Calculated properties

crystal  symmetry  case  theory  remark  result
gas-phase dissociation SiMe2(SMe) → SiMe(SMe) + CH3  -  -  ωB97M-V//ωB97X-D3(BJ)  not checked against measurements  bond dissociation energy at 0 K 2.05 eV
anatase (titanium dioxide)  -  Cu in an interstitial position (Cu$_{i}$)  HSE06  a lower state may be missing; this method missed its lab check on levels  zero phonon line (electron capture at charge +3) 2.39 eV; relaxation energy (electron capture at charge +3) 1.14 eV; mean phonon energy (electron capture at charge +3) 79 meV; lower bound on the Huang Rhys factor (electron capture at charge +3) 14.5; classical barrier to nonradiative capture (electron capture at charge +3) 0.34 eV; emission peak if radiative (electron capture at charge +3) 1.25 eV
AbA BcB AbA CaC AbA polytype of 5-layer MoS$_2$  -  stacking listed bottom to top, anions in uppercase  r2SCAN+rVV10  not checked against measurements  interlayer binding energy (per interface) 22.13 meV/Å²
dissociation of adsorbed SiCl$_2$N(CH$_3$)$_2$ into SiClN(CH$_3$)$_2$* and Cl* on Si-terminated TaSi$_2$(10-12)  -  -  harmonic transition-state theory on optB88-vdW//rev-vdW-DF2  the same calculation in rev-vdW-DF2 missed its lab check on barriers; the barrier may be far too high, as the path may not begin at the reactant's lowest pose  log10 of the forward rate constant in s⁻¹ (200 °C) 5.5; log10 of the forward rate constant in s⁻¹ (300 °C) 6.9; log10 of the forward rate constant in s⁻¹ (400 °C) 7.8; log10 of the backward rate constant in s⁻¹ (300 °C, per site at unit coverages) 6.0
5-atom Ru cluster supported on α-cristobalite SiO$_2$(101) with a single-silanol density of 4.9 nm⁻²  -  most stable cluster geometry obtained, surface reaction not included  r2SCAN+rVV10  this method missed its lab check; may include a change of the surface itself; rests on an intact structure that is metastable against reacting with the surface  binding energy per atom against isolated adatoms (positive if bound) 2.58 eV; energy to detach one atom as an isolated adatom 3.59 eV; energy per atom relative to the bulk metal 3.33 eV; binding energy per atom against free atoms (positive if bound) 3.34 eV; energy to split into adsorbed clusters of 3 and 2 atoms 4.41 eV
low-density amorphous InGaZnO$_4$ (5.53 g/cm³) containing one interstitial O$_2$ molecule  -  void-adjacent site where it sits as triplet O$_2$ in charge state 0, neither O bonded to a metal  r²SCAN  a learned potential made the glass; not checked against measurements, and a related check on crystals missed; one site in one model  effective correlation energy U -0.29 eV
clean Ir(111) surface  -  surface Ir atom (bonded to 9 Ir, and to C of the adsorbate; 0.1 Å above the adsorbate-free surface's top heavy atom) beside the adsorbed product of the step InMe3 → InMe2* + Me*, θ = 0.98 nm⁻²  r2SCAN on r2SCAN+rVV10 geometries  the product may have lower forms  Bader charge of Ir (ground state) 0.07 e; Bader charge of Ir (with the core hole, counting its charge) -0.11 e
polar orthorhombic (Pca21) ZrO2  -  (001) film at -1% biaxial strain, uniform polarization reversal with oxygen crossing the cation planes, through Pbcm  PBEsol  not checked against measurements  switching barrier 135.0 meV per formula unit; spontaneous polarization (half the charge switched along c) 65.4 μC/cm²
Hf$_{0.5}$Zr$_{0.5}$O$_2$ (polar orthorhombic Pca2₁) doped with Ca on 3.12% of the cation sublattice and charge-balanced by vacancies on 1.56% of O sites  -  film constrained in plane to the (111) net of the polar phase, biaxially strained by +2%, own lowest-energy orientation, alloy modeled by one Zr$_{16}$Hf$_{15}$CaO$_{63}$ SQS  r2SCAN+rVV10  -  mean Bader charge of Ca 1.58 e; mean Bader charge of Hf 2.73 e; mean Bader charge of Zr 2.69 e; mean Bader charge of O -1.36 e
monoclinic (P21/c) ZrO$_2$ with La on 12.5% and Si on 6.25% of cation sites and compensating vacancies on 3.12% of O sites  -  zero pressure, one Zr$_{26}$La$_4$Si$_2$O$_{62}$ SQS  PBEsol  not checked against measurements  mean optical permittivity 5.04
β-Si$_3$N$_4$(0001) with 6.0 NH$_2$/nm² and 6.0 NH/nm²  -  band of the scissor of SiH2 bonded to I and N (one mode per cell) at the reacting site after the step N-H* + SiH2I2 → N-SiH2I* + HI, in-plane cell area of 1.5 nm²  PBEsol  not checked against measurements; the product may have lower forms; rough, from few k-points  infrared intensity (per cell, summed over both in-plane directions) 120 km/mol
gas-phase dissociative electron attachment e⁻ + PCl2(OtBu) → PCl(OtBu) + Cl⁻  -  -  ωB97M-V//ωB97X-D3(BJ)  not checked against measurements  thermochemical threshold energy at 0 K -0.06 eV
fluorinated (-111) surface of monoclinic HfO$_2$ with 18.3 F atoms per nm²  -  reaction Hf* + 4 F* + 2 Hhfac(g) → Hf vacancy + HfF2(hfac)2(g) + 2 HF(g) at a top Hf atom (originally bonded to already come out onto the surface, 6.3 Å from its site, and has 6 F), reconstructed surface, 1.31 nm² cell  RPBE//r2SCAN+rVV10  r2SCAN+rVV10 missed its lab check on which materials etch; the surface has many rebuilt forms, and lower ones may exist; the surface is metastable, as it has a lower form  overall reaction energy per atom removed 1.37 eV
reaction Ir(acac)3* → Ir(CH3C(O)CHC(CH2)O)(acac)2* + H* on Al/Ir-terminated IrAl(110)  -  acac: acetylacetonate  rev-vdW-DF2  -  C-H distance in the transition state (breaking bond) 1.38 Å; magnitude of the transition state's imaginary frequency (rigid slab) 596 cm-1; net Bader charge on the adsorbate in the transition state -0.50 e; zero-point correction to the forward barrier -0.12 eV
gas-phase reaction CH3C(O)NCH2 → CH2CO + CH2NH  -  -  PBE0-D3(BJ)  not checked against measurements  reaction enthalpy at 298 K 128.0 kJ/mol; reaction entropy at 298 K and 1 bar 149 J/(mol K)
polar orthorhombic hafnium oxide  Pca2$_1$, no. 29  Pd in an interstitial position (Pd$_{i}$), lowest-energy state along the hop path  r²SCAN  not checked against measurements  relaxation volume (charge 0) 15.5 Å³
In-Ga-O in the amorphous phase (In:Ga at. ratio 3:1)  -  O atom (bonded to 4 In at 2.08 to 2.60 Å), sample 3, generated by quenching, no defect introduced  r2SCAN with semicore states  such values missed their lab check; a learned potential made the glass  quadrupole coupling C_Q of ¹⁷O 2.83 MHz
electron-impact ion-pair formation from gas-phase TaCl$_4$(OAc) yielding TaCl$_4$⁺ and OAc⁻  -  -  PBE0-D3(BJ)//ωB97X-D3(BJ)  not checked against measurements  thermochemical threshold energy at 0 K 8.24 eV
Hf$_{0.5}$Zr$_{0.5}$O$_2$ (polar orthorhombic Pca2₁) doped with Be on 3.12% of the cation sublattice and charge-balanced by vacancies on 1.56% of O sites  -  mechanically free, single Zr$_{16}$Hf$_{15}$BeO$_{63}$ SQS, monodomain, long axis as 1, polarization as 3, sign of P taken from the fluorite reference  LDA  not checked against measurements  elastic constant C11 385 GPa; elastic constant C22 385 GPa; elastic constant C33 371 GPa; elastic constant C23 127 GPa; elastic constant C13 122 GPa; elastic constant C12 155 GPa
reaction SiCl(NH$_2$)$_3$(g) + e⁻ → SiCl(NH$_2$)$_2$⁺(g) + NH$_2$(g) + 2e⁻  -  -  ωB97M-V//ωB97X-D3(BJ)  not checked against measurements  thermochemical threshold energy at 0 K 10.89 eV
free-standing θ-Al$_2$O$_3$(-201) slab (C2/m) with 4 cation layers  -  indices in the a, b, c = 11.8, 2.9, 5.6 Å setting, adsorbate-free  r2SCAN+rVV10  this method missed its lab check; the film left that phase as it relaxed, and what it became depends on the search  change from the bulk in the spacing between cation layers 1 and 2 (counted from the surface, mean of both faces) -10.4 %; change from the bulk in the spacing between cation layers 2 and 3 (counted from the surface, mean of both faces) 2.7 %
pair of neutral Ca and Ga atoms in vacuum  -  lowest-energy electronic solution found, head-on encounter, energy as E$_{CM}$  scalar-relativistic Hartree-Fock  not checked against measurements  distance of closest approach (at 1 eV) 2.354 Å; distance of closest approach (at 3 eV) 2.052 Å; distance of closest approach (at 10 eV) 1.669 Å; distance of closest approach (at 30 eV) 1.330 Å; distance of closest approach (at 100 eV) 1.006 Å; distance of closest approach (at 300 eV) 0.738 Å
Zn$_5$Ba  Cmcm, no. 63  structure relaxed with r2SCAN, axes chosen so that a > b > c  LAK  -  ballistic conductance per area (across the (001) plane) 0.442 ×10¹⁵ S/m²; ballistic conductance per area (across the (100) plane) 0.321 ×10¹⁵ S/m²; ballistic conductance per area (across the (010) plane) 0.379 ×10¹⁵ S/m²; ballistic conductance per area (across the (110) plane) 0.356 ×10¹⁵ S/m²; ballistic conductance per area (across the (101) plane) 0.426 ×10¹⁵ S/m²; ballistic conductance per area (across the (011) plane) 0.426 ×10¹⁵ S/m²
gas-phase reaction WCl2(OH)4 → WCl2(OH)3 + OH  -  -  ωB97M-V//PBE0-D3(BJ)  not checked against measurements  bond dissociation enthalpy at 298 K 292.0 kJ/mol; Gibbs energy of reaction at 298 K and 1 bar 243 kJ/mol; Gibbs energy of reaction at 500 K and 1 bar 211 kJ/mol; Gibbs energy of reaction at 700 K and 1 bar 179 kJ/mol
the gas-phase dissociative ionization e⁻ + Rh(PH3) → Rh + PH3⁺ + 2 e⁻  -  -  ωB97M-V//ωB97X-D3(BJ)  not checked against measurements; a ground state's spin is unsure; an atom's spin-orbit lowering may be too small  thermochemical threshold energy at 0 K 11.75 eV
inverse spinel zinc orthostannate  P4$_1$22, no. 91  substitutional Au on the Zn site (Au$_{Zn}$), 4c site, 4-fold coordinated by oxygen, average site–O distance 1.99 Å  HSE06  -  emission width at 300 K (hole capture at charge -1) 0.55 eV
the gas-phase dissociation Ru(allyl)(cod) → Ru(cod) + allyl  -  cod: 1,5-cyclooctadiene  B2GP-PLYP-D3(BJ)//ωB97X-D3(BJ)  not checked against measurements  bond dissociation energy at 0 K 2.77 eV
otherwise H-terminated GaN(0001) with one In atom substituted at the nearest equivalent top-layer site not bonded to the reaction site  -  reaction NH3(g) + CH3* → NH2* + CH4(g) (exchange with a surface group; the molecule's H atom bonds to the surface group's C atom, and the rest of the molecule stays on the surface) at a surface Ga atom, 3/4 ML H, with an H-terminated Ga neighbour, 1.05 nm² supercell  ωB97M-V//r2SCAN+rVV10  not checked against measurements; includes a rearrangement after desorption  desorption energy of the gaseous product -0.06 eV
HCl on GaN(0001) with the top Ga atoms 75% OH- and 25% H$_2$O-covered  -  adsorbed without dissociation, 0.95/nm²  RPA+rSE@PBEsol//r2SCAN+rVV10  not checked against measurements; the slab has an unscreened polarization field; the surface is metastable, as it has a lower form; at best metastable, as a reacted form is lower in r2SCAN+rVV10  adsorption energy (negative if bound) -0.32 eV
wurtzite AlN with Lu on 16.7% of the cation sites  -  (0001) film at -2% biaxial strain, one quasi-random Al40Lu8N48 cell, uniform polarization reversal through the layered hexagonal structure  PBEsol  not checked against measurements  switching barrier 493.8 meV per formula unit; energy of the reversed state relative to the start, with the dopants left in place 3.5 meV per formula unit; spontaneous polarization (half the charge switched along c) 131.9 μC/cm²
amorphous Ta$_2$O$_5$ surface bearing 4.7 OH groups per nm²  -  reaction O-H* + MoCl5 → O-MoCl4* + HCl at a full inhibitor layer of ethanol (bound by EtOH + OH* → C2H5O* + H2O; 4.7 per nm²), less one molecule per cell,, A = 1.27 nm² per cell  r2SCAN+rVV10  not checked against measurements; a surface atom is drawn up, over an unknown barrier; one patch of a glass that a learned potential made; the slab has a lower form  reaction energy (from the separated reactants to the adsorbed products) -1.35 eV; reaction energy (from the separated reactants to the separated products) -1.09 eV
clean Mo(110) surface  -  reaction MoCl5 → MoCl4* + Cl* at a full inhibitor layer of 3-hexyne (bound by hexyne → C6H9* + ½ H2; 3.3 per nm²), less one molecule per cell,, 1.54 nm² supercell, gas pressure 10 Pa  transition-state theory on optB88-vdW//r2SCAN+rVV10  not checked against measurements; an unconfirmed saddle; other bonds change too; with estimated vibrations  log10 of the reverse rate constant in s⁻¹ (400 °C) 7.5